Calculated properties

In6NAs5 in Cm, Sn substituting for As (site 2 of 3), 1 in 15 / DFT-HSE06 (remark: doubtful) / total magnetic moment per cell: 0.500 Bohr magnetons / maximum local spin moment: 0.135 Bohr magnetons
tetragonal CdMgSSe in P4/mmm, (110) facet, 13.6-Å-thick slab / DFT-HSE06 / nearest-neighbor distance averaged over all atoms: 2.652 Å / slab thickness between the outermost nuclei: 11.45 Å / min. internuclear distance: 2.480 Å
cubic SnPdRhHf in F-43m, (110) facet, 4.6-Å-thick slab / v2-sregTM / N(E) within ~0.2 eV of E_F: 0.794 states/eV per atom
K2NiF4-type SnBa2O4, C-for-O substitution (C_O) (next to 1 Sn), 12.5% C substitution / DFT-r2SCAN / total magnetic moment per cell: 2 Bohr magnetons / maximum local spin moment: 1.233 Bohr magnetons
FeNi2GeO6 in R3, neutral Fe vacancy, 40-atom cell / AM05 / N(E) within ~0.4 eV of E_F: 0.482 states/eV per atom / spin polarisation in the vicinity of the Fermi level: -25.77 % / total magnetic moment per cell: 21.89 Bohr magnetons / maximum local spin moment: 3.863 Bohr magnetons
Al2ZnPt3Zr3, film with its surfaces parallel to the (010) planes, thickness ≈ 12 Å, indexed as {10-10} in the underlying hexagonal cell, Pd substituted for the outermost Pt / DFT-HSE06 / workfunction: 3.8 eV
NbTe5 in Cmcm, neutral Nb interstitial, 36-atom cell, Nb-rich / rev-vdW-DF2 (remark: doubtful: it includes the strain energy of another functional's geometry) / defect formation energy: 0.4 eV
Y3Sc2In3N8 in Cm, neutral N vacancy (site 8 of 8), 32-atom cell / DFT-HSE06 / calculated width of the largest electronic gap close to E_F: 1.051 eV / calculated highest occupied to lowest unoccupied eigenvalue gap: 0.000 eV
Ca2PtPd3Si4 in P-4m2, neutral Pt-on-Si antisite (site 1 of 3), 40-atom cell / DFT-r2SCAN / average nearest-neighbor outward relaxation at the defect site: 0.242 Å / maximum host-atom displacement: 0.255 Å
triclinic Ca5Ge3O11 in P-1, Ga-for-Ge substitution (Ga_Ge) (site 2 of 3), 1 in every 6 substituted / DFT-HSE06 / substitution energy E_sub: 2.5 eV
tetragonal GaSrN in P4/nmm, (100) facet, 9.4-Å-thick slab / DFT-PBEsol / workfunction: 2.8 eV
orthorhombic Al3Co3CuTa2 in Amm2 / DFT-r2SCAN / density: 9.405 g/cc / nearest-neighbor distance averaged over all atoms: 2.478 Å / cell parameter a: 2.867 Å / lattice constant b: 12.03 Å / c-axis length: 6.997 Å / mean Cu–neighbor distance (13 nearest neighbors): 2.685 Å
orthorhombic Zn2BaSb2 in Pnma / DFT (LDA) / calculated band-gap energy: 0.0 eV
trigonal V2HfBaO8 in P-3m1 / DFT-HSE06 / calculated width of the largest electronic gap close to E_F: 4.686 eV / calculated highest occupied to lowest unoccupied eigenvalue gap: 4.686 eV
FeNi2 in Cmcm, (001) surface, 7.0 Å film / DFT-PBEsol / workfunction: 4.8 eV
tetragonal ZnIr3Fe2 in P4/mmm, (101) facet, 5.2-Å-thick slab / DFT-r2SCAN / N(E) within ~0.2 eV of E_F: 0.851 states/eV per atom / spin polarisation in the vicinity of the Fermi level: 10.72 % / maximum local spin moment: 3.152 Bohr magnetons
monoclinic Ta3HfC2 in C2/m / PET-OMAD-S (machine-learned potential) / E_f: -0.7 eV atom⁻¹
tetragonal CuY3 in P4/mmm, (110) facet, 7.3-Å-thick slab / DFT (LDA) (remark: doubtful: it includes the strain energy of another functional's geometry) / γ_surf: 1.2 J/m^2
SnSi3 in P3m1, Ge substituting for Sn (site 2 of 2), 1 in 8 / TM / N(E) within ~0.4 eV of E_F: 0.084 states/eV per atom
tetragonal PtSrGe3 in I4mm, (100) facet, 4.5-Å-thick slab / DFT-r2SCAN / workfunction: 4.1 eV
tetragonal HgCu2I4 in P-42m, Br-for-I substitution (Br_I), 1 in every 16 substituted / optB88-vdW (remark: doubtful: it includes the strain energy of another functional's geometry) / substitution energy E_sub: -0.1 eV
monoclinic Al5Ga2As7 in Cm, neutral interstitial As (As_i), supercell of 42 atoms / SOGGA / total magnetic moment per cell: 1 Bohr magnetons / maximum local spin moment: 0.266 Bohr magnetons
1T-HfTe2, Ta-for-Hf substitution (Ta_Hf), 1 in every 9 substituted / rVV10 / N(E) within ~0.4 eV of E_F: 0.346 states/eV per atom
trigonal Bi2Ca2Se5 in P-3m1, Mg-for-Bi substitution (Mg_Bi), 1 in every 8 substituted / OFR2 (remark: doubtful: it includes the strain energy of another functional's geometry) / substitution energy E_sub: -0.7 eV